DFT (PBEsol) predicts that YScGaN3 (P3m1, No. 156) has a static relative permittivity of 51.

DFT (PBE) predicts that SnSi3C4 (P3m1) (+1.5% biaxial strain in the (0001) plane) has a static relative permittivity of 12.